Relaxed structures from a DFT study of interstitial F at the Si core of the Lomer edge dislocation in SiC (F-43m)

They can include metastable forms and reference structures, such as a clean host or a free molecule. Learned potentials proposed many of the starting structures, and made any amorphous part.

The defect in the dipole's cell (C280FSi280, charge +1), relaxed in r2SCAN:
561
Lattice="15.3561 -15.482 -1.5404 15.3562 15.482 1.5401 0 0 12.3218" pbc="T T T"
Si 15.286 -13.821 0
C 13.897 -12.651 0
C 16.922 -12.72 0
Si 15.735 -9.394 0
Si 18.805 -9.431 0
Si 12.73 -9.318 0
Si 9.725 -9.206 0
C 14.269 -8.262 0
C 17.301 -8.298 0
C 20.41 -8.336 0
C 8.185 -8.191 0
C 11.265 -8.204 0
Si 6.65 -5.157 0.001
Si 9.726 -5.161 0
Si 12.741 -5.079 -0.001
Si 15.741 -4.998 -0.001
Si 18.825 -4.949 0
Si 21.968 -4.878 0
Si 25.12 -4.88 0
C 8.189 -4.171 0.001
C 11.204 -4.064 -0.002
C 5.182 -4.048 0.002
C 14.179 -3.92 -0.003
C 17.224 -3.867 -0.001
C 20.345 -3.794 0
C 26.745 -3.794 0
C 23.545 -3.695 0
Si 9.374 -1.059 -0.005
Si 7.053 -1.011 0.005
Si 4.157 -0.679 0
Si 12.286 -0.745 -0.025
Si 1.109 -0.586 -0.001
Si 15.293 -0.604 -0.002
Si 18.376 -0.523 0
Si 28.723 -0.518 0
Si 21.559 -0.366 0
Si 25.534 -0.365 0
C 15.053 -14.908 1.541
Si 14.059 -11.563 1.54
Si 17.094 -11.628 1.542
C 15.647 -10.484 1.541
C 18.726 -10.543 1.545
C 12.668 -10.371 1.541
Si 8.186 -7.181 1.541
Si 11.27 -7.186 1.541
Si 14.285 -7.197 1.541
Si 17.321 -7.191 1.542
Si 20.425 -7.192 1.544
Si 23.538 -7.202 1.542
C 6.64 -6.171 1.541
C 9.733 -6.173 1.541
C 12.778 -6.119 1.541
C 15.789 -6.085 1.541
C 18.864 -6.072 1.542
C 21.986 -6.035 1.541
Si 8.192 -3.171 1.541
Si 5.259 -3.003 1.541
Si 11.143 -3.03 1.541
Si 14.072 -2.847 1.541
Si 17.116 -2.769 1.541
Si 20.267 -2.669 1.541
Si 26.828 -2.668 1.54
Si 23.547 -2.538 1.54
C 9.621 -2.057 1.54
C 6.786 -2.027 1.541
C 3.926 -1.756 1.54
C 12.487 -1.792 1.54
C 15.491 -1.687 1.54
C 18.576 -1.618 1.54
C 28.522 -1.615 1.54
C 21.78 -1.483 1.54
C 25.314 -1.482 1.54
Si 10.569 1.2 1.54
Si 6.035 1.472 1.54
F 8.882 1.525 1.54
Si 2.98 1.602 1.54
Si 13.429 1.558 1.54
Si 16.453 1.651 1.54
Si 19.453 1.755 1.54
Si 27.637 1.757 1.54
Si 22.257 2.085 1.54
Si 24.83 2.086 1.54
C 11.669 2.636 1.54
C 4.653 2.687 1.54
C 7.635 2.719 1.54
C 14.803 2.754 1.54
C 17.832 2.83 1.54
C 20.706 3.05 1.54
C 26.38 3.05 1.54
C 23.543 3.323 1.54
Si 6.588 5.986 1.54
Si 9.737 5.95 1.54
Si 12.9 6.037 1.54
Si 15.986 6.086 1.54
Si 18.995 6.165 1.54
Si 22.001 6.277 1.54
C 8.175 7.114 1.54
C 11.29 7.121 1.54
C 14.414 7.173 1.54
C 17.455 7.219 1.54
C 20.46 7.278 1.54
Si 18.999 10.416 1.541
Si 12.907 10.531 1.54
Si 15.997 10.492 1.54
C 14.512 11.619 1.54
C 17.565 11.577 1.54
Si 15.301 -13.822 3.081
C 13.908 -12.652 3.081
C 16.955 -12.723 3.08
Si 15.738 -9.394 3.082
Si 18.81 -9.432 3.087
Si 12.732 -9.318 3.081
Si 9.726 -9.206 3.081
C 14.271 -8.263 3.082
C 17.304 -8.299 3.083
C 20.415 -8.338 3.088
C 8.185 -8.191 3.081
C 11.266 -8.205 3.081
Si 6.65 -5.157 3.08
Si 9.726 -5.161 3.081
Si 12.742 -5.079 3.082
Si 15.742 -4.997 3.083
Si 18.825 -4.949 3.083
Si 21.969 -4.878 3.082
Si 25.121 -4.88 3.081
C 8.189 -4.171 3.08
C 11.204 -4.064 3.083
C 5.182 -4.048 3.079
C 14.179 -3.92 3.084
C 17.225 -3.866 3.082
C 20.345 -3.793 3.081
C 26.746 -3.794 3.081
C 23.546 -3.695 3.081
Si 9.374 -1.059 3.086
Si 7.053 -1.011 3.076
Si 4.157 -0.679 3.081
Si 12.286 -0.745 3.106
Si 1.109 -0.587 3.082
Si 15.293 -0.603 3.083
Si 18.376 -0.522 3.081
Si 28.723 -0.518 3.081
Si 21.559 -0.366 3.081
Si 25.534 -0.365 3.081
C 10.624 0.281 3.118
C 5.877 0.392 3.075
C 2.779 0.515 3.081
C 13.631 0.486 3.085
C 16.692 0.567 3.081
C 19.775 0.67 3.081
C 27.319 0.671 3.081
C 22.728 1.068 3.081
C 24.362 1.069 3.081
Si 8.09 3.68 3.15
Si 11.475 3.746 3.087
Si 4.846 3.78 3.091
Si 14.62 3.846 3.083
Si 17.665 3.917 3.081
Si 20.611 4.101 3.081
Si 26.472 4.101 3.081
Si 23.542 4.288 3.081
C 6.53 4.836 3.093
C 9.753 4.768 3.071
C 12.966 4.913 3.079
C 16.07 4.992 3.081
C 19.056 5.11 3.081
C 22.013 5.272 3.081
C 25.07 5.272 3.081
Si 11.292 8.276 3.081
Si 14.405 8.287 3.081
Si 17.445 8.289 3.081
Si 20.459 8.299 3.081
C 9.74 9.443 3.081
C 12.86 9.402 3.08
C 15.941 9.398 3.08
C 18.954 9.369 3.081
Si 14.628 12.72 3.081
Si 17.685 12.659 3.081
C 16.26 13.81 3.081
C 15.06 -14.907 4.621
Si 14.067 -11.564 4.621
Si 17.113 -11.63 4.621
C 18.752 -10.557 4.621
C 15.658 -10.488 4.621
C 12.673 -10.373 4.621
Si 8.185 -7.181 4.621
Si 11.27 -7.186 4.622
Si 14.286 -7.198 4.622
Si 17.323 -7.192 4.624
Si 20.429 -7.195 4.626
Si 23.543 -7.205 4.623
C 6.64 -6.171 4.621
C 9.733 -6.173 4.621
C 12.778 -6.12 4.622
C 15.79 -6.086 4.623
C 18.866 -6.073 4.624
C 21.989 -6.036 4.622
Si 8.188 -3.17 4.62
Si 5.256 -3.005 4.618
Si 11.137 -3.031 4.626
Si 14.068 -2.846 4.63
Si 17.112 -2.767 4.623
Si 20.265 -2.668 4.622
Si 26.828 -2.668 4.621
Si 23.547 -2.537 4.621
C 9.617 -2.057 4.626
C 6.778 -2.029 4.612
C 3.927 -1.755 4.621
C 12.481 -1.794 4.64
C 15.484 -1.684 4.624
C 18.572 -1.617 4.622
C 28.523 -1.614 4.621
C 21.778 -1.482 4.621
C 25.314 -1.482 4.621
Si 6.211 1.446 4.619
Si 10.203 1.408 4.614
Si 3.027 1.597 4.622
Si 13.36 1.58 4.621
Si 16.435 1.655 4.621
Si 19.447 1.756 4.621
Si 27.642 1.757 4.621
Si 22.256 2.085 4.621
Si 24.831 2.086 4.621
C 8.16 2.413 4.595
C 11.616 2.646 4.619
C 4.759 2.664 4.62
C 14.776 2.752 4.62
C 17.823 2.829 4.621
C 20.703 3.049 4.621
C 26.383 3.049 4.621
C 23.543 3.323 4.621
Si 9.747 5.946 4.625
Si 6.594 5.977 4.641
Si 12.903 6.036 4.621
Si 15.987 6.085 4.622
Si 18.995 6.165 4.621
Si 22.002 6.277 4.621
C 8.18 7.11 4.622
C 11.294 7.121 4.619
C 14.416 7.173 4.62
C 17.455 7.219 4.621
C 20.461 7.278 4.621
Si 18.999 10.416 4.62
Si 12.908 10.531 4.621
Si 15.997 10.492 4.621
C 14.512 11.619 4.621
C 17.565 11.577 4.621
Si 15.306 -13.821 6.161
C 13.911 -12.652 6.161
C 16.962 -12.724 6.161
Si 15.743 -9.397 6.161
Si 18.822 -9.439 6.161
Si 12.733 -9.319 6.161
Si 9.726 -9.206 6.161
C 20.429 -8.351 6.161
C 14.274 -8.265 6.161
C 17.311 -8.305 6.161
C 8.185 -8.192 6.161
C 11.267 -8.206 6.161
Si 6.648 -5.157 6.161
Si 9.724 -5.161 6.162
Si 12.739 -5.079 6.163
Si 15.739 -4.997 6.164
Si 18.824 -4.947 6.162
Si 21.969 -4.878 6.161
Si 25.121 -4.88 6.161
C 8.186 -4.17 6.161
C 11.201 -4.066 6.165
C 5.181 -4.048 6.159
C 14.175 -3.92 6.167
C 17.221 -3.864 6.162
C 20.344 -3.792 6.161
C 26.746 -3.794 6.161
C 23.546 -3.695 6.161
Si 7.041 -1.029 6.159
Si 9.343 -1.044 6.162
Si 4.17 -0.674 6.161
Si 12.218 -0.695 6.164
Si 1.117 -0.584 6.162
Si 15.267 -0.594 6.162
Si 18.366 -0.52 6.161
Si 28.726 -0.517 6.161
Si 21.556 -0.366 6.161
Si 25.535 -0.365 6.161
C 5.894 0.385 6.158
C 10.491 0.367 6.162
C 2.792 0.516 6.161
C 13.589 0.504 6.162
C 16.674 0.571 6.161
C 19.767 0.671 6.161
C 27.322 0.672 6.161
C 22.726 1.068 6.161
C 24.362 1.068 6.161
Si 8.185 3.578 6.162
Si 4.895 3.767 6.163
Si 11.475 3.757 6.163
Si 14.616 3.847 6.162
Si 17.663 3.917 6.161
Si 20.611 4.101 6.161
Si 26.475 4.101 6.161
Si 23.543 4.288 6.161
C 6.59 4.786 6.16
C 9.778 4.775 6.159
C 12.973 4.916 6.16
C 16.07 4.991 6.161
C 19.055 5.109 6.161
C 22.013 5.271 6.161
C 25.072 5.271 6.161
Si 11.294 8.275 6.162
Si 14.406 8.287 6.161
Si 17.446 8.289 6.161
Si 20.459 8.299 6.161
C 9.742 9.443 6.161
C 12.862 9.402 6.161
C 15.942 9.399 6.161
C 18.955 9.369 6.16
Si 14.629 12.72 6.162
Si 17.686 12.66 6.161
C 16.26 13.81 6.162
C 15.06 -14.907 7.701
Si 14.067 -11.564 7.701
Si 17.113 -11.63 7.701
C 18.752 -10.557 7.701
C 15.658 -10.488 7.701
C 12.673 -10.373 7.701
Si 8.184 -7.181 7.701
Si 11.269 -7.187 7.701
Si 14.286 -7.199 7.701
Si 17.323 -7.193 7.699
Si 20.429 -7.195 7.696
Si 23.543 -7.205 7.699
C 6.639 -6.17 7.701
C 9.731 -6.174 7.701
C 12.778 -6.123 7.701
C 15.79 -6.088 7.7
C 18.866 -6.073 7.699
C 21.989 -6.036 7.7
Si 8.186 -3.17 7.701
Si 5.252 -3.009 7.701
Si 11.128 -3.023 7.701
Si 14.053 -2.834 7.701
Si 17.105 -2.764 7.701
Si 20.263 -2.668 7.701
Si 26.829 -2.668 7.701
Si 23.546 -2.537 7.701
C 6.773 -2.037 7.701
C 9.609 -2.049 7.701
C 3.928 -1.754 7.701
C 12.455 -1.77 7.701
C 15.473 -1.678 7.701
C 18.566 -1.615 7.701
C 28.524 -1.614 7.701
C 21.776 -1.482 7.701
C 25.315 -1.482 7.701
Si 6.225 1.439 7.701
Si 10.15 1.429 7.701
Si 3.038 1.599 7.701
Si 13.339 1.59 7.701
Si 16.427 1.657 7.701
Si 19.444 1.757 7.701
Si 27.644 1.758 7.701
Si 22.255 2.085 7.701
Si 24.832 2.086 7.701
C 8.184 2.406 7.701
C 11.601 2.649 7.701
C 4.773 2.659 7.701
C 14.768 2.752 7.701
C 17.819 2.828 7.701
C 20.702 3.049 7.701
C 26.384 3.049 7.701
C 23.543 3.322 7.701
Si 6.618 5.949 7.701
Si 9.753 5.943 7.701
Si 12.906 6.037 7.701
Si 15.987 6.085 7.701
Si 18.996 6.164 7.701
Si 22.002 6.276 7.701
C 8.187 7.107 7.701
C 11.298 7.122 7.701
C 14.418 7.174 7.701
C 17.456 7.22 7.701
C 20.461 7.278 7.701
Si 18.998 10.416 7.7
Si 12.908 10.53 7.702
Si 15.998 10.492 7.701
C 14.513 11.619 7.702
C 17.565 11.577 7.702
Si 15.301 -13.822 9.241
C 13.908 -12.652 9.241
C 16.955 -12.723 9.242
Si 15.738 -9.395 9.24
Si 18.811 -9.432 9.235
Si 12.731 -9.318 9.241
Si 9.725 -9.206 9.241
C 14.271 -8.264 9.241
C 17.304 -8.3 9.239
C 20.415 -8.338 9.234
C 8.185 -8.192 9.241
C 11.266 -8.205 9.241
Si 6.648 -5.157 9.242
Si 9.723 -5.161 9.241
Si 12.739 -5.079 9.239
Si 15.739 -4.997 9.238
Si 18.824 -4.948 9.239
Si 21.968 -4.878 9.24
Si 25.12 -4.88 9.241
C 8.186 -4.17 9.242
C 11.201 -4.066 9.238
C 5.181 -4.048 9.244
C 14.176 -3.921 9.236
C 17.221 -3.866 9.239
C 20.344 -3.793 9.24
C 26.746 -3.794 9.241
C 23.545 -3.695 9.241
Si 7.041 -1.029 9.243
Si 9.343 -1.044 9.241
Si 4.17 -0.674 9.242
Si 12.218 -0.695 9.238
Si 1.117 -0.584 9.241
Si 15.267 -0.594 9.241
Si 18.366 -0.52 9.241
Si 28.726 -0.517 9.241
Si 21.556 -0.366 9.241
Si 25.535 -0.365 9.241
C 5.894 0.385 9.244
C 10.491 0.367 9.241
C 2.792 0.516 9.242
C 13.589 0.504 9.241
C 16.674 0.571 9.241
C 19.767 0.671 9.241
C 27.322 0.672 9.241
C 22.726 1.068 9.241
C 24.362 1.068 9.241
Si 8.185 3.578 9.241
Si 4.895 3.767 9.239
Si 11.475 3.757 9.24
Si 14.616 3.847 9.241
Si 17.663 3.917 9.241
Si 20.611 4.101 9.241
Si 26.475 4.101 9.241
Si 23.542 4.288 9.241
C 6.59 4.786 9.243
C 9.778 4.775 9.244
C 12.973 4.916 9.242
C 16.07 4.991 9.242
C 19.055 5.109 9.241
C 22.013 5.271 9.241
C 25.071 5.271 9.241
Si 11.294 8.275 9.241
Si 14.406 8.287 9.242
Si 17.446 8.289 9.241
Si 20.459 8.299 9.241
C 9.742 9.443 9.242
C 12.862 9.402 9.242
C 15.942 9.399 9.242
C 18.955 9.37 9.241
Si 14.63 12.721 9.242
Si 17.687 12.661 9.242
C 16.262 13.811 9.242
C 15.053 -14.908 10.782
Si 14.059 -11.563 10.782
Si 17.094 -11.628 10.78
C 15.647 -10.484 10.781
C 18.726 -10.543 10.778
C 12.668 -10.371 10.782
Si 8.185 -7.181 10.782
Si 11.269 -7.186 10.781
Si 14.285 -7.197 10.781
Si 17.32 -7.191 10.779
Si 20.425 -7.192 10.778
Si 23.538 -7.202 10.779
C 6.64 -6.171 10.782
C 9.732 -6.173 10.781
C 12.777 -6.12 10.78
C 15.788 -6.086 10.78
C 18.864 -6.072 10.78
C 21.986 -6.035 10.781
Si 8.188 -3.17 10.782
Si 5.256 -3.006 10.785
Si 11.137 -3.031 10.776
Si 14.068 -2.846 10.773
Si 17.112 -2.767 10.78
Si 20.265 -2.669 10.781
Si 26.828 -2.668 10.781
Si 23.546 -2.538 10.781
C 9.617 -2.057 10.776
C 6.778 -2.029 10.791
C 3.927 -1.755 10.782
C 12.481 -1.795 10.763
C 15.485 -1.685 10.778
C 18.572 -1.617 10.781
C 28.523 -1.614 10.781
C 21.778 -1.483 10.781
C 25.314 -1.482 10.781
Si 6.211 1.446 10.784
Si 10.203 1.408 10.789
Si 3.027 1.597 10.781
Si 13.36 1.58 10.782
Si 16.435 1.655 10.782
Si 19.447 1.756 10.782
Si 27.642 1.757 10.782
Si 22.256 2.085 10.782
Si 24.831 2.086 10.782
C 8.16 2.413 10.808
C 11.616 2.646 10.783
C 4.759 2.664 10.783
C 14.776 2.752 10.782
C 17.823 2.829 10.782
C 20.703 3.049 10.782
C 26.383 3.049 10.782
C 23.543 3.323 10.782
Si 9.747 5.946 10.778
Si 6.594 5.977 10.762
Si 12.903 6.036 10.782
Si 15.987 6.086 10.781
Si 18.995 6.165 10.781
Si 22.001 6.277 10.782
C 8.18 7.11 10.781
C 11.294 7.121 10.784
C 14.416 7.173 10.783
C 17.455 7.22 10.782
C 20.46 7.278 10.782
Si 18.998 10.416 10.783
Si 12.908 10.531 10.782
Si 15.997 10.492 10.782
C 14.513 11.619 10.782
C 17.565 11.577 10.782
C 10.624 0.281 12.285
C 5.877 0.392 12.327
C 2.779 0.515 12.322
C 13.631 0.486 12.317
C 16.692 0.567 12.321
C 19.775 0.67 12.322
C 27.319 0.671 12.322
C 22.728 1.068 12.322
C 24.362 1.069 12.322
Si 8.09 3.68 12.253
Si 11.475 3.746 12.316
Si 4.846 3.78 12.312
Si 14.62 3.846 12.32
Si 17.665 3.917 12.322
Si 20.611 4.101 12.322
Si 26.472 4.101 12.322
Si 23.542 4.288 12.322
C 6.53 4.836 12.309
C 9.753 4.768 12.332
C 12.966 4.913 12.324
C 16.07 4.993 12.322
C 19.056 5.11 12.322
C 22.013 5.272 12.322
C 25.07 5.272 12.322
Si 11.292 8.276 12.322
Si 14.405 8.287 12.322
Si 17.445 8.289 12.322
Si 20.459 8.299 12.322
C 9.74 9.443 12.322
C 12.86 9.402 12.322
C 15.941 9.398 12.322
C 18.954 9.369 12.323
Si 14.629 12.721 12.322
Si 17.686 12.66 12.322
C 16.26 13.81 12.321
